First-principles data

Crystal, Symmetry, System, Method, Remark, Result
cubic Pt-Al compound PtAl2, Fm-3m, "solute Zn atoms, chemical potentials bounded by the elemental phases or spontaneous vacancy formation, competing compounds not considered", PBEsol on r²SCAN geometries, the same calculation in r2SCAN missed its lab check, "activation energy for Al-vacancy-mediated diffusion at equilibrium under Pt-rich conditions, referenced to the most stable site 2.12 eV; equilibrium activation energy for diffusion by the Al vacancy mechanism, relative to its most stable site (Al-rich limit) 4.45 eV"
tetragonal Ru-Al compound Ru2Al3, I4/mmm, "solute K atoms, chemical potentials bounded by the elemental phases or spontaneous vacancy formation, competing compounds not considered", PBEsol on r²SCAN geometries, the same calculation in r2SCAN missed its lab check; this route is in doubt, "activation energy for Al-vacancy-mediated diffusion at equilibrium under Ru-rich conditions, referenced to the most stable site 2.97 eV; equilibrium activation energy for diffusion by the Al vacancy mechanism, relative to its most stable site (Al-rich limit) 5.82 eV"
trigonal Ni-Al compound Ni2Al3, P-3m1, "solute Hf atoms, chemical potentials bounded by the elemental phases or spontaneous vacancy formation, competing compounds not considered", optB86b-vdW on r²SCAN geometries, the same calculation in r2SCAN missed its lab check; this route is in doubt, "activation energy for Al-vacancy-mediated diffusion at equilibrium under Ni-rich conditions, referenced to the most stable site 2.37 eV; equilibrium activation energy for diffusion by the Al vacancy mechanism, relative to its most stable site (Al-rich limit) 3.39 eV"
cubic Rh-Al compound RhAl, Pm-3m, "solute Bi atoms, chemical potentials bounded by the elemental phases or spontaneous vacancy formation, competing compounds not considered", RPBE on r²SCAN geometries, the same calculation in r2SCAN missed its lab check; this route is in doubt, "activation energy for Al-vacancy-mediated diffusion at equilibrium under Rh-rich conditions, referenced to the most stable site 1.26 eV; equilibrium activation energy for diffusion by the Al vacancy mechanism, relative to its most stable site (Al-rich limit) 3.03 eV"